{"compound": "orthorhombic PtTa", "space_group": "Pmma", "method": "DFT-PBEsol", "lowest optical phonon frequency at Γ (imaginary shown as negative) [cm-1]": 68.03}
{"compound": "tetragonal Rh2OsTa", "space_group": "P4/mmm", "method": "DFT-r2SCAN", "remark": "doubtful: differences from other cells or methods may come from unequal k-meshes, smearings or other settings", "lowest optical phonon frequency at Γ (imaginary shown as negative) [cm-1]": 127.1}
{"compound": "tetragonal Ni4Fe", "space_group": "I4/m", "method": "DFT-HSE06", "remark": "doubtful", "mean atomic volume [A^3/atom]": 11.3}
{"compound": "HfZrCTe", "space_group": "P-6m2", "method": "PET-OMAD-S (machine-learned potential)", "elastic tensor component C44 [GPa]": 109.6, "Voigt-Reuss-Hill Poisson ratio ν_VRH": 0.230, "longitudinal wave velocity of the polycrystalline aggregate [km s⁻¹]": 5.215, "transverse elastic wave velocity in the polycrystal [km s⁻¹]": 3.088, "Debye characteristic temperature from elastic data [K]": 393.0}